Simulation summary

Compound	Symmetry	Functional	Bulk modulus [GPa]
La4O4TeS	Cmmm	HSE06	74
KIn₃Br₄	#65	PBEsol	20
ScInAlN₃	#164	PET-OMAD-S (machine-learned potential)	201
K₂CdO₂	#139	PET-OMat-S (machine-learned potential)	27
CoPb₂	#140	LDA	97
Lu₄Si₃GeS₄	#121	MACE-MPA-0 (machine-learned potential)	109
NbW₂C	#63	PBEsol	308
KLaGeF₆	#143	PET-MAD-S 1.6 (machine-learned potential)	42
Ti₃W₅	#119	PBEsol	235
Y₂CuAgSn	#38	PBEsol	78
BeZnCd₄S₆	#8	PBEsol	69
Cd₂ZnSeTe₂	#119	PBEsol+D3	52